DFT results

Crystal  Space group  System  Functional  Remark  Result  expt.
Sc4Ge2O  I4/mmm  Bi substituting for Ge, 1 in 10  DFT-HSE06  -  D(E) averaged from about 0.4 eV below to about 0.4 eV above EF 0.595 states/eV per atom  -
CaYAgCu  F-43m, No. 216  neutral Ca-site vacancy (VCa), 32-atom supercell  mBEEF  -  D(E) averaged from about 0.4 eV below to about 0.4 eV above EF 0.719 states/eV per atom  -
vanadium diselenide  Cmce, No. 64  two-dimensional structure, 1-layer  v2-sregTM  -  EA 5.4 eV  -
TiMoC  I4_1md, No. 109  (110) face, thickness t = 6.0 Å  DFT-r2SCAN  -  mean nearest-neighbor separation 2.028 angstrom; slab thickness d between the centres of the outermost atoms 4.402 angstrom; minimum atomic pair distance r_min 1.946 angstrom  -
La8P4Se3  C2/m, No. 12  -  DFT-r2SCAN  -  crystallographic density Dx 5.487 g/cm^3; mean nearest-neighbor separation 2.987 angstrom; unit-cell edge length a 12.10 angstrom; cell parameter along the b axis 12.13 angstrom; unit-cell parameter c 8.558 angstrom; lattice parameter β (conventional cell) 134.8 °  -
Ca2Ta3NbRu6  I4mm, No. 107  -  DFT-PBEsol  -  ΔHf -0.2 eV per atom  -
Fe3N2  Pnma  -  DFT-PBEsol  -  mean atomic volume 8 Å³/atom  -
Ti4AlN3  P63/mmc  In substituting for Al, 12.5% In  LC-ωPBE  doubtful  calculated widest gap in the density of states around EF 2.133 eV; calculated occupied-unoccupied gap 2.133 eV  undoped Ti4AlN3 (P63/mmc): band gap 0 eV (a metal, no gap)